Calculated properties

O-vacancy defect in low-density a-InGaZnO4 (5.53 g cm⁻³), N = 168 atoms, sample 2, E_F − E_CBM = 0, with respect to ½O2 / DD-PBE0 (remark: a learned potential made the glass; not checked against measurements) / formation energy at the most stable site (charge +2) 3.69 eV / formation energy at the most stable site (charge 0) 2.92 eV